| formula | case | functional | remark | result |
|---|---|---|---|---|
| gaseous CrOBr⁺ | cation of: bromooxochromium | ωB97M-V//ωB97X-D3(BJ) | a ground state's spin is unsure | ground-state spin multiplicity 3 |
| P21/c-Hf0.5Zr0.5O2 | epitaxial constraint: polar phase (111), biaxial strain -2%, orientation of lowest energy for this phase, 1 SQS, Hf16Zr16O64 | LDA | not checked against measurements; the monoclinic phase is strongly distorted | mean static permittivity (at fixed strain) 21.0; static permittivity normal to the film (at fixed strain, with its long axis at about 55° to the film's normal, its twofold axis at about 55° to the film's normal and the normal within its acute angle) 20.4; mean optical permittivity 5.14; lowest principal static permittivity (at fixed strain) 16.2; middle principal static permittivity (at fixed strain) 20.5; highest principal static permittivity (at fixed strain) 26.5 |
| a (111) superlattice of perovskite SrTiO3 and CaTiO3 | 1 and 1 cation planes in turn, stress-free, space group Pmn21, pseudocubic axes a ≤ b ≤ c, single domain at 0 K and fixed strain | LDA | the same calculation in r2SCAN+rVV10 missed its lab check; the cell is polar, so this may be a frozen ferroelectric's response; omits the quantum motion that keeps real SrTiO3 non-polar | permittivity between fields of ±1 MV/cm (normal to the layers) 151; polarization induced by 1 MV/cm (normal to the layers, in the stiffer sense) 10.84 μC/cm²; energy density stored at 1 MV/cm (normal to the layers, in the stiffer sense) 4.87 J/cm³; polarization induced by 1 MV/cm (normal to the layers, in the softer sense) 15.77 μC/cm²; energy density stored at 1 MV/cm (normal to the layers, in the softer sense) 8.05 J/cm³ |
| gaseous GeHMe2 | name: hydridodimethylgermanium | binary-encounter-Bethe (BEB) theory on Hartree-Fock orbitals with an ωB97M-V threshold | not checked against measurements | peak total electron-impact ionization cross section 10.1 Å²; electron energy at the peak of the ionization cross section 65 eV |
| Mo-substitutional Si in freestanding ML 2H-MoSe2 | - | dielectric-dependent range-separated hybrid r²SCAN | - | most stable charge with Fermi level in mid gap 0.00 e; highest stable charge 1 e; lowest stable charge -2 e |
| Mo(110) (clean surface) | reaction [C5H7O2]* + MoO2Br2 → Br* + [C5H7O2]MoO2Br* at a full inhibitor layer of acetylacetone (enol) (bound by Hacac → C5H7O2* + ½ H2; 3.3 per nm²), surface cell area 1.54 nm², p = 10 Pa | transition-state theory on optB88-vdW//r²SCAN+rVV10 | not checked against measurements; from a constrained structure, not a true saddle; the adsorbed precursor is ionized, so this holds only at about one per cell; the true top may be higher; with estimated vibrations | log10 of the rate constant of the reaction from the adsorbed state in s⁻¹ (400 °C) 2.1 |
| PSG with a 1:8 P:Si atomic ratio (modeled as Si32P4O74) | reaction P-O + H2O → P-OH + H-O of one molecule with one P-O bond, for cleavage of one typical 1.54 Å bond between the P under attack (bound to 4 O) and the departing O (bound to 1 P and 1 Si, bond angle 157°) | rev-vdW-DF2 on r²SCAN+rVV10 geometries | the same calculation in r2SCAN+rVV10 missed its lab check on reaction energies; the glass is a bond-switching model | reaction energy (from the free gas and the empty glass, negative if favourable) 0.45 eV |
| bare anatase TiO2(101) | ordered monolayer of the carboxylic acid C7H6O2 (R-COOH → RCOO* + H*, R = phenyl, H* on a surface anion), 5.17 molecules per nm², 2 per cell | rev-vdW-DF2 | not checked against measurements; protons moved, so the layer isn't quite the equation's product | reaction energy per molecule (from the uncoated surface and the gas, negative if favourable) -1.33 eV; reaction energy per area (from the uncoated surface and the gas, negative if favourable) -6.9 eV/nm² |